crystal  space group  system  functional  remark  result
CH2CHCH adsorbed on (110)-oriented, Al/Rh-terminated RhAl after prior adsorption of 5.9 Al(CH3) per nm²  -  surface cell area 1.01 nm²  rev-vdW-DF2  the layer rearranges into a higher form than its reference, and a lower one may exist; an adsorbed state may be short-lived  shortest C–Rh bond length between adsorbate and surface 1.98 Å; largest C-H bond length inside the adsorbate 1.10 Å; longest C-C bond length in the adsorbate 1.43 Å
m-zirconium oxide  -  Si–vacancy complex (Si_Zr–V_O), charge -1, spin 1/2, on the O site with 3 Zr at a mean 2.09 Å, about C1 symmetry, nucleus: Zr with 6 O at 2.03 to 2.31 Å and 1 Si at 2.77 Å, 2.77 Å from the atom with the most spin  PBEsol on HSE06 geometries  the isotropic part lacks core polarization  b(⁹¹Zr) (axial hf coupling, A∥ = a + 2b) -9.50 MHz
the reaction Ir(MeCp)(cod)* → Ir(cyclo[CCH2CH2CHCHCH2CH2CH])(MeCp)* + H* on Ir(100)  -  cod: 1,5-cyclooctadiene  rev-vdW-DF2  this method missed its lab check  activation barrier relative to the adsorbed reactant 0.65 eV; apparent activation energy relative to the gas-phase reactant -1.06 eV
beta-silicon nitride  -  Tc-on-Si substitution (Tc_Si), charge -2, spin 1/2, about C1 symmetry, nucleus: N with 2 Si at 1.64 Å and 1 Tc at 2.05 Å, 2.05 Å from the atom with the most spin  hybrid DFT (HSE06)  -  ¹⁴N principal hyperfine coupling constant (smallest in magnitude) -1.84 MHz; ¹⁴N principal hyperfine coupling constant (middle by magnitude) -2.86 MHz; largest-magnitude principal component of the nitrogen-14 hyperfine interaction 4.77 MHz; core contribution to A_iso(¹⁴N) -1.49 MHz
a 2-atom In cluster on bare C54-TiSi2(001)  -  -  r²SCAN+rVV10  the thin slab distorts; the surface is metastable, as it has a lower form; this method missed its lab check; reactions weren't searched for, so a lower one may exist  energy of the configuration with broken surface bonds relative to the lowest-energy intact one -0.08 eV
zinc-blende GaP  F-43m  Tc on Ga's site, charge -1, spin 1/2, about C3v symmetry, nucleus: Tc with 4 P at 2.29 to 2.33 Å, part of the defect and with the most spin  r²SCAN on HSE06 geometries  not checked against measurements  ⁹⁹Tc quadrupole coupling χ = eQV_zz/h 40.2 MHz
bare θ-TaN(0001), ending in Ta  -  N atom (in C2H6N; bonded to 2 C, and to 3 Ta of the surface) of reacted SiMe2(NMe2)2 (split into C4H12NSi (on Ta) and C2H6N (on Ta)), adsorption density 1.12 nm⁻²  r²SCAN on r²SCAN+rVV10 geometries  the surface is metastable, as it has a lower form; other products may be lower  atoms-in-molecules (AIM) charge on N in the ground state -1.32 e; final-state Bader charge of N, including the core-hole charge -1.24 e; Bader electron gain ΔN of the adsorbate in response to core ionization (overestimates the transferred charge) 0.62
sinoite (disilicon dinitride oxide)  -  Au diffusing interstitially, path: the lowest for long-range travel along one line, charge +1  DFT (r2SCAN)  not checked against measurements  migration barrier 0.55 eV; activation volume for migration (positive when the barrier increases with pressure) 5.5 Å3; biaxial strain sensitivity of the activation energy for migration, (001) plane, tension positive -105 meV/%; strain sensitivity of the diffusion (migration) barrier, ∂E_m/∂ε, uniaxial stress along [100], tension positive -10 meV/%
gaseous NbCl5(py)  -  name: pentachloro(pyridine)niobium  ωB97X-D3(BJ)  -  energy of zero-point vibrations 2.703 eV
a-InGaZnO (In:Ga:Zn = 2:1:2)  -  O atom (bonded to 2 In and 1 Ga; 3.22 Å from the defect) at an O vacancy holding two H (charge 0; as two H on metals; the missing O was bonded to 2 In and 1 Zn; nearest metals Zn at 2.0 Å, In at 2.1 Å, Zn at 2.9 Å, In at 3.1 Å and Zn at 3.4 Å)  DFT (r2SCAN)  such values missed their lab check; a learned potential made the glass; includes a lasting rearrangement of the glass  ¹⁷O quadrupole coupling constant (C_Q) 5.96 MHz; EFG asymmetry parameter η 0.49
initially bare Cu(111), then modified (added N: 4.6 per nm²)  -  recoil ejection of CuN from the surface, kick along the outward normal to the group CuN as a whole with ligands that it shared with its neighbours, which has 8 Cu-Cu, 1 Cu-N and 3 N-Cu bonds to the surface and whose Cu lies 0.27 Å below the highest atom, 0.66 nm² cell at 0 K, one trajectory after a recoil of 8.228 eV, the departing fragment being the kicked atoms with any ligands that hung on them, less any that have broken away  r²SCAN molecular dynamics  -  rise of the departing fragment at 148.95 fs 3.51 Å; rise of the departing fragment at 174.22 fs 4.52 Å; rise of the departing fragment at 177.02 fs 4.56 Å
4H-SiC  P63mc  O on C's site next to Sc on Si's site, 4H polytype, charge 0, spin 1/2, on the hexagonal site of C and the quasi-cubic site of Si, about C1 symmetry, nucleus: Si with 4 C at 1.83 to 1.90 Å, 3.06 Å from the atom with the most spin  r²SCAN on HSE06 geometries  the isotropic part lacks core polarization  isotropic HFCC of ²⁹Si -22.3 MHz; axial component b of the ²⁹Si hyperfine tensor (A∥ = a + 2b) -0.79 MHz
fivefold-coordinated site on the α-AlF3 (01-12) surface  -  ligand transfer F* + BCl3 → Cl* + BFCl2, which hands Cl to a top Al atom (originally bonded to 5 F; already with 2 Cl in place of as many F), 1.92 nm² surface cell  ωB97M-V//r²SCAN+rVV10  not checked against measurements  reactant adsorption energy before reaction (negative means binding) -1.12 eV
a-InGaZnO (In:Ga:Zn = 1:4:1)  -  O atom (bonded to 1 In and 2 Ga; 3.95 Å from the defect) at interstitial H (charge +1; as a hydroxyl; nearest metals Ga at 2.3 Å, In at 2.5 Å, In at 2.5 Å, Ga at 2.6 Å and Ga at 2.8 Å)  DFT (r2SCAN)  such values missed their lab check; a learned potential made the glass  ¹⁷O quadrupole coupling constant (C_Q) 5.34 MHz; EFG asymmetry parameter η 0.39
purple gold  Fm-3m, #225  Ar interstitial defect (Ar_i), at 1 bar Ar, assuming no compound formation  r²SCAN+rVV10 on rescaled r²SCAN geometries  not checked against measurements  log₁₀ c_eq (dissolved Ar atoms per host atom, T = 100 °C) -92.2; log₁₀ c_eq (dissolved Ar atoms per host atom, T = 400 °C) -54.0; log₁₀ c_eq (dissolved Ar atoms per host atom, T = 800 °C) -36.1
silicon  -  Au–Se complex (Au_Si–Se_Si), most favourable atomic arrangement for each defect charge  hybrid DFT (HSE06)  -  Ω_rel at q = 0 8.3 Å3; (dE_f/dε_∥)_min over orientations, (001) biaxial strain, tension positive, q = 0 -109 meV/%; biaxial strain coefficient of the defect formation energy ((001) plane, tensile positive), highest value over all orientations, charge state 0 -42 meV/%; minimum ∂E_form/∂ε over orientations, uniaxial tension along [110] with lateral relaxation, charge state 0 -73 meV/%; highest slope of formation energy vs. tensile strain among defect orientations, uniaxial stress along [110], charge 0 8 meV/%
gaseous MoCl(NMe2)  -  name: chloro(dimethylamido)molybdenum  G0W0@ωB97X-D3(BJ)//ωB97X-D3(BJ)  not checked against measurements  BE of occupied level 1 (levels counted from the highest, degeneracies grouped) 7.7 eV; BE of occupied level 2 (levels counted from the highest, degeneracies grouped) 8.1 eV; BE of occupied level 3 (levels counted from the highest, degeneracies grouped) 8.6 eV; BE of occupied level 4 (levels counted from the highest, degeneracies grouped) 8.9 eV; BE of occupied level 5 (levels counted from the highest, degeneracies grouped) 9.4 eV; BE of occupied level 6 (levels counted from the highest, degeneracies grouped) 9.7 eV
a-InGaZnO (In:Ga:Zn = 2:1:1)  -  O atom (of those within 4 Å) whose 1s level changes most at an O vacancy (charge 0)  r²SCAN with half a core hole  such values missed their lab check; a learned potential made the glass; some sites may ionize in a larger cell; some sites include a lasting rearrangement of the glass  maximum signed shift among 33 sites of the O K-edge NEXAFS onset from that of the same atom in the defect-free cell 0.39 eV; standard deviation (1σ) of the O K-edge absorption onset shift over 33 sites 0.38 eV; O K-edge XAS onset shift vs. the same atom without the defect (mean of the 4 sites with 2 In and 1 Ga nearest neighbors) -0.37 eV; edge-onset shift of the O K-edge X-ray absorption, same atom with versus without the defect, mean over 6 sites bonded to 2 In, 1 Ga and 1 Zn -0.19 eV; ΔE_onset(O K-edge), defect minus pristine at the same atom, mean of 3 sites bonded to 3 In -0.63 eV
F-covered bixbyite Y2O3(111) with 3.1 F atoms per nm²  -  reaction Y* + 3 F* + 2 CH3OH(g) → Y vacancy + YF(OCH3)2(g) + 2 HF(g) at a top Y atom (originally bonded to 3 O and 3 F), 1.94 nm² surface cell  HSE06-D3(BJ)//r²SCAN+rVV10  r2SCAN+rVV10 missed its lab check on which materials etch  overall reaction energy, normalised to the number of atoms removed 9.62 eV
amorphous InGa3Zn2O8 capped with amorphous Al2O3  -  O atom (bonded to 3 Al at 1.80 to 2.01 Å; 5.1 Å from the defect's centre; 3.2 Å into the amorphous Al2O3 from the interface) at an O vacancy (charge +2; 1.2 Å into the amorphous Al2O3 from the interface) in a stack  PBEsol ΔSCF on HSE06 geometries  atoms' shifts narrowly missed their lab check; one small model of the interface; includes a wider rearrangement of the stack; atoms move off their sites  oxygen 1s binding energy minus its average over the interior of the amorphous Al2O3 lacking the defect 0.40 eV; initial-state (IS) core-level shift ΔE_IS of O 1s, with the mean binding energy inside the defect-free amorphous Al2O3 taken as zero 0.67 eV; final-state relaxation component of the oxygen 1s photoemission shift from the average line inside the amorphous Al2O3 before the defect is introduced -0.27 eV
amorphous In-Zn-O with In:Zn = 1:2  -  In atom (bonded to 5 O; 2.68 Å from the defect) (the higher in shift of 2 such) at interstitial H (charge -1; as a hydroxyl; nearest metals Zn at 2.5 Å, Zn at 2.6 Å, Zn at 2.6 Å, In at 2.7 Å and In at 2.7 Å)  DFT (r2SCAN)  not checked against measurements; a learned potential made the glass; it may ionize in a larger cell; metals trap two of the electrons, and in HSE06 such forms are almost never as stable as charge +1; includes a lasting rearrangement of the glass; without the cell's charged background, about 0.2 eV higher per unit of positive charge; with the core hole its sign may differ  initial-state chemical shift of the In 1s binding energy from its mean in the defect-free film 0.62 eV; In 1s binding energy shift in the initial-state approximation, relative to the same atom without the defect 0.12 eV
iron disilicide  P4/mmm, #123  Si randomly substituted for Fe, 19% of Fe sites or 6.2 defects per 100 total sites, initial magnetic moments parallel  DFT (PBEsol)  a cell changed shape, which a film might not allow  g(E_F), electronic density of states per atom at the Fermi level 0.38 states/(eV atom)
amorphous Ga-Zn-O with Ga:Zn = 1:2  -  Ga atom (bonded to 4 O and 1 H; to 4 O without the defect; 1.92 Å from the defect) at an O vacancy holding two H (charge +2; as one H on metal and a hydroxyl; the missing O was bonded to 2 Ga and 1 Zn; nearest metals Ga at 1.9 Å, Ga at 1.9 Å, Ga at 2.9 Å, Zn at 3.0 Å and Zn at 3.3 Å)  DFT (r2SCAN)  such values missed their lab check; a learned potential made the glass  C_Q(⁷¹Ga) -8.1 MHz; EFG asymmetry parameter η 0.66
[Cu(C6H18N4)(H2O)]²⁺ in aqueous solution  -  square pyramidal, doublet, ligand bound by 4 amine N; ligand, in any protonation state: triethylenetetramine  B3LYP-D4/C-PCM with no outer waters  -  O–H bond length for the most positively charged H 0.970 Å; ZPVE 763.2 kJ mol⁻¹; coordination number of copper 5